Calculated properties

Calculations on Sc$_6$MnGa$_5$ in Immm, orthorhombic with SevenNet-l3i5 (machine-learned potential) yield a lowest optical phonon frequency at Γ (imaginary shown as negative) of -33.51 1/cm.

Calculations on Zr$_2$TiGe$_2$ in P4/mbm, tetragonal with PET-MAD-S 1.6 (machine-learned potential) yield a lowest optical phonon frequency at Γ (imaginary shown as negative) of 102.4 1/cm.

Calculations on Sr2PdIn2Sn4 in I4/mmm with SevenNet-l3i5 (machine-learned potential) yield a lowest optical phonon frequency at Γ (imaginary shown as negative) of 12.38 1/cm.

With EAM (force field), we obtain for Co$_3$AgCu$_2$ in P3m1, trigonal a lowest optical phonon frequency at Γ (imaginary shown as negative) of 49.19 1/cm.

Calculations on Sr$_5$CaO$_6$ in C2/m, monoclinic with DFT-LDA yield a lowest optical phonon frequency at Γ (imaginary shown as negative) of 121.6 1/cm.

Calculations on ordered Sr$_{0.375}$Ca$_{0.625}$ in R$\bar{3}$m, rhombohedral with DFT (PBEsol) yield a lowest optical phonon frequency at Γ (imaginary shown as negative) of 22.38 1/cm.

Calculations on Ti3IrCo2 in P4/mmm with DFT (PBEsol) yield a lowest optical phonon frequency at Γ (imaginary shown as negative) of 84.24 1/cm.

With DFT (PBEsol), we obtain for AgInSe2 in P3m1 a lowest optical phonon frequency at Γ (imaginary shown as negative) of 26.21 1/cm.

Calculations on PdCuZnAl in F$\bar{4}$3m, cubic with DFT (PBEsol) yield a lowest optical phonon frequency at Γ (imaginary shown as negative) of 131.1 1/cm.

With DFT (PBEsol), we obtain for Co$_3$In$_2$O$_8$ in C2/m, monoclinic a lowest optical phonon frequency at Γ (imaginary shown as negative) of 146.9 1/cm.

With DFT (PBEsol), we obtain for ZrInTe in I4/mmm a lowest optical phonon frequency at Γ (imaginary shown as negative) of 82.68 1/cm.

Calculations on Sb2SSe2 in R-3m with PET-OMat-S+D3(BJ) (machine-learned potential) yield a lowest optical phonon frequency at Γ (imaginary shown as negative) of 48.93 1/cm.

With MACE-MPA-0 (machine-learned potential), we obtain for BaPt2Zn4 in P42/mnm a lowest optical phonon frequency at Γ (imaginary shown as negative) of 44.87 1/cm.

Calculations on Zr6Ga2Al in P-62m with PET-OMAD-S (machine-learned potential) yield a lowest optical phonon frequency at Γ (imaginary shown as negative) of 71.76 1/cm.

With SevenNet-0 (machine-learned potential), we obtain for Pt$_3$Cu$_2$ in P$\bar{3}$m1, trigonal a lowest optical phonon frequency at Γ (imaginary shown as negative) of 33.86 1/cm.

With rigid-ion Morse (force field), we obtain for Al$_2$Ge$_2$O$_7$ in P2$_1$/c, monoclinic a lowest optical phonon frequency at Γ (imaginary shown as negative) of 92.28 1/cm.